DFT results

r²SCAN on PBEsol geometries predicts that Ge randomly substituted for Cu in Cu (Fm-3m) (N_defects/N_sites = 5.8/100) has a Fermi-level DOS per atom of 0.28 states/(eV atom).

PBEsol on rescaled r²SCAN geometries predicts that a freestanding 2.34-nm-thick (001)-oriented thin film of TaAs (I4_1md) (16 atomic planes, top and bottom surfaces differ, upper one terminated by Ta) (remark: a lower magnetic state may have been missed; the relaxation wasn't fully converged) has a Fermi-level DOS per atom of 0.324 states/(eV atom).

LDA on PBEsol geometries gives P randomly substituted for Al in NiAl (Pm-3m) (6.1 defects per 100 lattice sites, i.e. 12% of the Al sublattice) a Fermi-level DOS per atom of 0.35 states/(eV atom).

r²SCAN gives a free-standing 1.02 nm diameter [110] nanowire of TaN (Fm-3m) (24 atoms per repeat, as Ta12N12) (remark: magnetic here, unlike the bulk, perhaps spuriously; another spin state competes) a Fermi-level DOS per atom of 0.137 states/(eV atom).

LDA on PBEsol geometries predicts that antisite disorder in YAl (Cmcm) (long-range order parameter 0.75, where 1 is ordered and 0 random) (remark: even the perfect host changes shape in PBEsol, so it may not keep this structure; the lattice partly rebuilt itself on relaxing; a cell changed shape, which a film might not allow) has a Fermi-level DOS per atom of 0.93 states/(eV atom) and an energy per atom relative to the perfect crystal of 0.089 eV per atom.

LDA on PBEsol geometries gives amorphous Ru36W24C40 (melt-quenched) (remark: some light atoms bonded to each other; not fully relaxed; a learned potential made the glass) a DOS(E_F) of 0.51 states/(eV atom).

GGA-PBEsol predicts that W randomly substituted for Ni in NiSi (Pnma) (6.2 defects per 100 lattice sites, i.e. 12% of the Ni sublattice) (remark: a cell changed shape, which a film might not allow) has a Fermi-level DOS per atom of 0.34 states/(eV atom).

PBEsol + non-self-consistent spin-orbit coupling on rescaled r²SCAN geometries gives a freestanding 1.14-nm-thick (110)-oriented thin film of WSi2 (I4/mmm) (slab of 5 atomic layers, ordered O adlayer (5.6 atoms/nm²) on the top surface) a N(E_F) per atom of the conductor of 0.488 states/(eV atom).

PBEsol on rescaled r²SCAN geometries predicts that a freestanding NW (wire axis ∥ [0001], D = 0.46 nm) of Re (P6_3/mmc) (5-atom repeat unit) (remark: the relaxation wasn't fully converged) has a Fermi-level DOS per atom of 1.18 states/(eV atom).

LDA on PBEsol geometries gives amorphous Ti30W45N25 (melt-quenched) (remark: its elements have begun to separate, so it may depend on the cell's size; a learned potential made the glass) a DOS(E_F) of 0.61 states/(eV atom).

RPBE on rescaled r²SCAN geometries gives a freestanding NW (wire axis ∥ [100], D = 1.17 nm) of PtSi (Pnma) (modeled as a periodic Pt20Si20 cell of 40 atoms) (remark: partly reconstructed from the ideal cut) a Fermi-level DOS per atom of 0.372 states/(eV atom).

PBEsol on rescaled r²SCAN geometries predicts that a freestanding 0.21-nm-thick (01-12)-oriented thin film of Pt2Al3 (P-3m1) (3-atomic-layer-thick film) has a Fermi-level DOS per atom of 0.368 states/(eV atom).

LDA on PBEsol geometries gives non-crystalline Ti36Al24C40 (from a melt-quench simulation) (remark: some light atoms bonded to each other; not fully relaxed; a learned potential made the glass) a DOS(E_F) of 0.42 states/(eV atom).

GGA-PBEsol gives randomly distributed Al vacancies in Ni3Al (Pm-3m) (23% of Al sites or 5.8 defects per 100 total sites, initial magnetic moments parallel) (remark: any ferromagnetism of this host is weak, and may not be real) a Fermi-level DOS per atom of 0.89 states/(eV atom).

r²SCAN gives a freestanding 0.71-nm-thick (111)-oriented thin film of Ag (Fm-3m) (slab of 3 atomic layers, ordered Cl adlayer (6.9 atoms/nm²) on the top surface) a N(E_F) per atom of the conductor of 0.441 states/(eV atom).

r²SCAN on PBEsol geometries predicts that I randomly substituted for Rh in Rh (Fm-3m) (N_defects/N_sites = 5.8/100) has a Fermi-level DOS per atom of 1.2 states/(eV atom).

GGA-PBEsol predicts that randomly placed S atoms on Si sites in TiSi2 (Fddd) (6.2 per 100 lattice sites, or 9% of the Si sites) has a Fermi-level DOS per atom of 0.26 states/(eV atom).

LDA on PBEsol geometries gives non-crystalline Mo54Si36N10 (from a melt-quench simulation) (remark: a learned potential made the glass) a DOS(E_F) of 0.59 states/(eV atom).

PBEsol on rescaled r²SCAN geometries gives a freestanding 3.11-nm-thick (110)-oriented thin film of CuAl2 (I4/mcm) (ordered oxygen adsorption at 4.9 atoms/nm² on the upper face of a slab of 29 atomic planes, each side ending in Al initially 1.35 Å from the Al plane beneath) a N(E_F) per atom of the conductor of 0.350 states/(eV atom).

r²SCAN on PBEsol geometries predicts that randomly placed Ga atoms on Al sites in Al3Sc (Pm-3m) (5.8 per 100 lattice sites, or 8% of the Al sites) has a Fermi-level DOS per atom of 0.31 states/(eV atom).

PBEsol on rescaled r²SCAN geometries predicts that a freestanding 1.25-nm-thick (110)-oriented thin film of PtAl2 (Fm-3m) (6-atomic-layer-thick film) has a Fermi-level DOS per atom of 0.442 states/(eV atom).

r²SCAN on PBEsol geometries gives Pd randomly substituted for Al in Al (Fm-3m) (N_defects/N_sites = 12.0/100) a Fermi-level DOS per atom of 0.35 states/(eV atom).

LDA on PBEsol geometries gives non-crystalline Ru72W18N10 (from a melt-quench simulation) (remark: a learned potential made the glass) a DOS(E_F) of 0.85 states/(eV atom).

PBEsol on rescaled r²SCAN geometries gives a free-standing 0.62 nm diameter [111] nanowire of ZrN (Fm-3m) (20 atoms per repeat, as Zr10N10) a smearing-broadened DOS(E_F) for an in-gap Fermi level of 0.151 states/(eV atom).

LDA on PBEsol geometries predicts that non-crystalline Ti60Si15O25 (from a melt-quench simulation) (remark: a learned potential made the glass) has a DOS(E_F) of 0.73 states/(eV atom).

LDA on PBEsol geometries predicts that non-crystalline Ti48B12N40 (from a melt-quench simulation) (remark: some light atoms bonded to each other; a learned potential made the glass) has a DOS(E_F) of 0.44 states/(eV atom).

PBEsol + non-self-consistent spin-orbit coupling on rescaled r²SCAN geometries gives a freestanding 1.08-nm-thick (0001)-oriented thin film of Os (P6_3/mmc) (slab of 5 atomic layers, ordered Cl adlayer (7.7 atoms/nm²) on the top surface) a N(E_F) per atom of the conductor of 1.12 states/(eV atom).

GGA-PBEsol gives F randomly substituted for C in WC (P-6m2) (2.9 defects per 100 lattice sites, i.e. 6% of the C sublattice) a Fermi-level DOS per atom of 0.26 states/(eV atom).